First-principles data

threefold-coordinated Si atom bonded to two Si and one O, close to the interface of Hf0.5Zr0.5O2/SiO2 on Si(001), 0.5 Å deep in Si, interface 4, bottom Si(001)/SiO2 interface by HSE (remark: one site in one model; this method failed its lab check) -> vertical level above valence band of Si (charge -1 to 0) 0.55 eV, relaxation energy after the vertical transition (charge -1 to 0) 0.55 eV, mass-weighted displacement ΔQ between the charge states (0/-1) 3.1 amu^½ Å
H-covered Si(001)-2×1, strained by +1.5% in its plane, reaction Ge (second layer) + Si (top layer) → Ge (top layer) + Si (second layer) (direct exchange between the top two layers; the two bonded atoms swap places directly, with no adatom or vacancy to help), 2.44 nm² cell by transition-state theory on HSE06-D3(BJ)//r²SCAN+rVV10 (remark: not checked against measurements; a bare dimer is flat rather than buckled in some state; on this stretched face a flat dimer may be lower) -> log10 of the rate constant of crossing the barrier in s⁻¹ (400 °C) -13.5, log10 of the rate constant of crossing the barrier in s⁻¹ (600 °C) -7.0, log10 of the rate constant of crossing the barrier in s⁻¹ (800 °C) -3.0, log10 of the rate constant of crossing the barrier in s⁻¹ (1000 °C) -0.2
C54 TiSi2 (space group Fddd), Ta on Ti's site by r²SCAN (remark: not checked against measurements) -> relaxation volume 1.1 Å³, slope of the formation energy with tensile biaxial strain in the (001) plane -22 meV/%, slope of the formation energy with tensile strain under uniaxial stress along [100] -13 meV/%
reaction Ru(EtCp)* + O* → Ru* + cyclo[C(CH2CH3)(O)CHCHCHCH]* on Ru(10-15) by r²SCAN+rVV10//rev-vdW-DF2 (remark: the same calculation in rev-vdW-DF2 missed its lab check; the saddle is only one stage's, and another may be higher; the barrier may be far too high, as the path may not begin at the reactant's lowest pose; DFT didn't follow the whole path) -> activation barrier from the separately adsorbed reactants 2.89 eV
5-layer stack of BN in Ab Bc Cb Ba Ac stacking, registry given bottom first, anions in caps by rev-vdW-DF2 with spin-orbit coupling (remark: not checked against measurements) -> valence band maximum relative to the vacuum above (at K) -5.621 eV, share of the valence band maximum on layer 1 from the bottom 100 %, share of the valence band maximum on layer 2 from the bottom 0.00 %, share of the valence band maximum on layer 3 from the bottom 0.00 %, share of the valence band maximum on layer 4 from the bottom 0.00 %, share of the valence band maximum on layer 5 from the bottom 0.00 %
rutile tin(IV) oxide (space group P4_2/mnm), copper incorporated on the tin sublattice, lowest-energy structure taken separately for each charge by HSE (remark: the spin is unsure; the supercell may bias an open shell's anisotropy; not checked against measurements) -> slope of the formation energy with tensile biaxial strain in the (001) plane (charge 0) 62 meV/%, slope of the formation energy with tensile strain under uniaxial stress along [100] (charge 0) 13 meV/%
Sn_4 cluster on Si(111):H with each top-layer Si atom bonded to one H, most stable three-dimensional or standing geometry by r²SCAN+rVV10 -> shortest Sn-Sn distance within the cluster 2.81 Å, shortest distance to a surface H atom 3.07 Å, net Bader charge on the cluster 0.06 e, net Hirshfeld spin moment on the cluster 0.0 μB, adhesion energy against the free cluster frozen in this shape (positive if bound) 0.29 eV
free-standing (100) slab of antipolar orthorhombic (Pbca) ZrO2 with 6 cation layers, indices for (a, b, c) = (10.1, 5.3, 5.1) Å, 4 H2O(ads) per 27 Å² on each side by HSE06 on r²SCAN+rVV10 geometries (remark: not checked against measurements; some molecules are loosely bound and turn easily; sensitive to the arrangement of H; the k-mesh can miss a band edge) -> electron affinity (from the bulk band edge, mean of both faces) 3.29 eV
isolated neutral Na–Ta atom pair, most stable electronic state found, E = 0 for the dissociated atoms by scalar-relativistic LDA (remark: not checked against measurements; lacks spin-orbit coupling, which matters here) -> interaction energy (2.6 Å apart) -1.043 eV
gaseous InH2F, name: fluorodihydridoindium by ωB97M-V without VV10//ωB97X-D3(BJ) (remark: not checked against measurements) -> mean static electronic polarizability 5.34 Å³
a Si dangling bond (backed by three O) with P in place of the Si near the interface of SiO2 on Si0.75Ge0.25(110) strained to Si, 4.3 Å into the amorphous SiO2 from interface 2 by HSE (remark: one site in one model; shallow levels aren't counted) -> stable charge across the gap of Si0.75Ge0.25 0.00 e
gaseous CoOBr2⁻, quintet, anion of: dibromooxocobalt by ωB97X-D3(BJ) -> harmonic wavenumber (mode 1 of 6 in ascending order) 68 cm-1, harmonic wavenumber (mode 2 of 6 in ascending order) 126 cm-1, harmonic wavenumber (mode 3 of 6 in ascending order) 144 cm-1, harmonic wavenumber (mode 4 of 6 in ascending order) 220 cm-1, harmonic wavenumber (mode 5 of 6 in ascending order) 278 cm-1, harmonic wavenumber (mode 6 of 6 in ascending order) 896 cm-1
a-Al2O3 (7.2 OH/nm²), Mo(CO)6 adsorbed on a full inhibitor layer of benzenethiol (bound by PhSH + OH* → C6H5S* + H2O; 2.7 per nm²), slab cell with a surface area of 1.11 nm² by rev-vdW-DF2//r²SCAN+rVV10 (remark: not checked against measurements; one patch of a glass that a learned potential made; the slab has a lower form) -> molecular adsorption energy (negative if bound) -0.75 eV
O at an interstitial site in a-Ga2O3, where at net charge 0 the defect is a peroxide dumbbell, its two O ends bound to Ga at 1.93/2.05 Å and 1.85/2.02 Å respectively by DD-PBE0 (remark: a learned potential made the glass; not checked against measurements, and a related check on crystals missed; one site in one model) -> transition level below conduction band (0/-2) 2.36 eV, transition level above valence band (0/-2) 2.61 eV
HN(CH3)2 on Hf/N-terminated HfN(100) by rev-vdW-DF2 (remark: this method missed its lab check; the program warned about an electronic state) -> adsorption energy (negative if bound) -1.21 eV, formation energy (against CH4(g), NH3(g) and H2(g)) 0.68 eV
step Al(N(CH3)2)L* → AlL* + N(CH3)2* (L = N,N'-dimethylacetamidinate) on Al/Ni-terminated NiAl(110), Me-amd: N,N'-dimethylacetamidinate by harmonic transition-state theory on optB88-vdW//rev-vdW-DF2 (remark: the same calculation in rev-vdW-DF2 missed its lab check on barriers) -> log10 of the forward rate constant in s⁻¹ (200 °C) 2.2, log10 of the forward rate constant in s⁻¹ (300 °C) 4.2, log10 of the forward rate constant in s⁻¹ (400 °C) 5.6, log10 of the backward rate constant in s⁻¹ (300 °C, per site at unit coverages) 11.4
electron-impact cracking of GaF2Br gas to GaF2⁺ + Br + 2e⁻ by ωB97M-V//ωB97X-D3(BJ) (remark: not checked against measurements) -> thermochemical threshold energy at 0 K 12.72 eV
CNH2(a) → CNH(a) + H(a) on CoAl(110)-Al/Co by optB88-vdW//rev-vdW-DF2 (remark: not checked against measurements) -> reaction energy (each species adsorbed separately) 0.04 eV
In-Ga-Zn oxide (amorphous, 1:3:2 metal atomic ratio), O atom (bonded to 1 In and 2 Ga; 3.36 Å from the defect) at an O vacancy holding one H (charge +1; as H on metal; the missing O was bonded to 2 Ga and 1 Zn; nearest metals Ga at 1.9 Å, Zn at 1.9 Å, Ga at 2.4 Å, Ga at 3.7 Å and Zn at 3.9 Å) by LAK on r²SCAN geometries (remark: such values missed their lab check; a learned potential made the glass) -> quadrupole coupling C_Q of ¹⁷O -4.19 MHz
interstitial H in a stack of orthorhombic Hf0.5Zr0.5O2 between TiN(111) electrodes with 5.6 more O per nm², 5.6 Å from the electrode's outer plane at interface 1, in the orthorhombic Hf0.5Zr0.5O2, 6.3×10¹³ per cm² by r²SCAN (remark: one site in one model; only one void was searched; not checked against measurements) -> formation energy at the electrode's Fermi level (against H2 molecules) -0.06 eV
gaseous FeH(CO)4⁺, singlet, cation of: tetracarbonylhydridoiron by ωB97X-D3(BJ) -> Fe-H distance 1.495 Å, shortest Fe-C distance (center to ligand) 1.818 Å, longest Fe-C distance (center to ligand) 1.934 Å, smallest C-Fe-C angle 91 degrees, largest C-Fe-C angle 162 degrees, smallest C-Fe-H angle 81 degrees
aluminium nitride (space group P6_3mc), ordered alloy formed by replacing 1 out of every 8 Al atoms with Fe, wurtzite phase, neutral Al7FeN8 cell with P3m1 symmetry, under uniaxial tensile stress in the [0001] direction by GGA-PBEsol -> true tensile stress (at 1% tensile strain) 2.97 GPa, true tensile stress (at 2.5% tensile strain) 7.60 GPa, true tensile stress (at 5% tensile strain) 15.5 GPa, true tensile stress (at 7.5% tensile strain) 23.2 GPa, true tensile stress (at 10% tensile strain) 30.2 GPa, true tensile stress (at 12.5% tensile strain) 35.8 GPa
vanadium trialuminide (space group I4/mmm), Al–vacancy pair on the V sublattice, TiAl3 prototype, Pearson symbol tI8 by RPBE + transition-state theory with r²SCAN vibrations (remark: the same calculation in r2SCAN missed its lab check on diffusion in compounds; uses lower magnetic states in which it wasn't relaxed) -> log10 of the defect's own diffusion coefficient in cm²/s at 300 °C (in the basal plane) -31.0
low-density amorphous InGaZnO4 (5.53 g/cm³), Ga atom (with a share of the trapped electrons; neighbours O at 1.81, 1.91 and 1.96 Å; nearest metal In at 2.60 Å; 1.54 Å from the defect) at an O vacancy (charge 0; the missing O was bonded to 1 In and 2 Ga; nearest metals Ga at 1.5 Å, In at 1.7 Å, Ga at 2.5 Å, Zn at 3.3 Å and In at 3.4 Å) by r²SCAN (remark: not checked against measurements; a learned potential made the glass; with the core hole its sign may differ) -> initial-state Ga 1s binding-energy shift (relative to its element's mean in the defect-free film) -0.26 eV, initial-state Ga 1s binding-energy shift (relative to the same atom without the defect) -0.35 eV
a-SiO2 (4.1 OH/nm²), bis(ethylcyclopentadienyl)ruthenium adsorbed on a full inhibitor layer of (3-aminopropyl)triethoxysilane (bound by APTES + H* → SiC7H18NO2* + C2H6O; 1.4 per nm²), slab cell with a surface area of 1.45 nm² by transition-state theory on r²SCAN+rVV10 (remark: not checked against measurements; one patch of a glass that a learned potential made; the slab has a lower form; with estimated vibrations) -> Arrhenius activation energy of molecular desorption (250 °C) 0.76 eV, log10 of the prefactor of molecular desorption in s⁻¹ (250 °C) 18.2, log10 of the rate constant of molecular desorption in s⁻¹ (150 °C) 9.1, log10 of the rate constant of molecular desorption in s⁻¹ (250 °C) 10.9, log10 of the rate constant of molecular desorption in s⁻¹ (350 °C) 12.1
POI⁻ formation by gas-phase elimination of atomic I from POI2⁻ by ωB97M-V//ωB97X-D3(BJ) (remark: not checked against measurements) -> dissociation energy at 0 K 2.58 eV
hafnium dioxide (space group P2_1/c), baddeleyite phase, a < b < c, β = 100°, uniaxial compression along [100], all other stress components relaxed by HSE06 on r²SCAN geometries (remark: on a coarse k-mesh that may miss the band edges) -> band gap (at r2SCAN's highest stress) 4.94 eV
oxygen vacancy in amorphous In–Ga–Zn–O (In:Ga:Zn = 4:2:3), 168-atom supercell, sample 5 by HISS + transition-state theory with r²SCAN prefactors (remark: a learned potential made the glass; not checked against measurements) -> log10 of the defect's diffusivity in cm²/s (at 100 °C, Fermi level at the conduction band minimum, with trapping at charge 0) -24.1, log10 of the defect's diffusivity in cm²/s (at 200 °C, Fermi level at the conduction band minimum, with trapping at charge 0) -19.1, log10 of the defect's diffusivity in cm²/s (at 300 °C, Fermi level at the conduction band minimum, with trapping at charge 0) -15.9, log10 of the defect's diffusivity in cm²/s (at 400 °C, Fermi level at the conduction band minimum, with trapping at charge 0) -13.7
the reaction Ta(NH2)Cl5* → Ta(HCl)(NH)Cl4* on N-terminated ε-TaN(10-11) by optB88-vdW//rev-vdW-DF2 (remark: the same calculation in rev-vdW-DF2 missed its lab check; the barrier may be too low, as DFT didn't follow the whole path) -> activation barrier from the adsorbed reactant 1.85 eV
the gas-phase reaction Si(CH3)3(OCH3) + SiH3OH → Si(CH3)3(OSiH3) + CH3OH, second reactant: a molecular model of a lone silanol, in its smallest model; surface modeled: silica by transition-state theory with Eckart tunneling on PW6B95-D3(BJ)//ωB97X-D3(BJ) (remark: not checked against measurements) -> log10 of the rate constant in cm³ molecule⁻¹ s⁻¹ (100 °C, high-pressure limit) -30.2, log10 of the rate constant in cm³ molecule⁻¹ s⁻¹ (200 °C, high-pressure limit) -27.1, log10 of the rate constant in cm³ molecule⁻¹ s⁻¹ (300 °C, high-pressure limit) -25.1, log10 of the rate constant in cm³ molecule⁻¹ s⁻¹ (400 °C, high-pressure limit) -23.6
gas-phase reaction Ge(OEt)2 → Ge(OH)(OEt) + C2H4 by ωB97M(2)//PBE0-D3(BJ) (remark: not checked against measurements) -> reaction enthalpy at 298 K 56.8 kJ/mol
hexagonal gallium mononitride, vacant nitrogen site, charge +2, spin 1/2, about C3v symmetry, nucleus: N with 4 Ga at 1.90 to 1.97 Å, 1.9 Å from the atom with the most spin, mean of 3 alike by HSE (remark: this charge is never the stable one) -> net p spin on the atom (in its PAW sphere) 0.017 electrons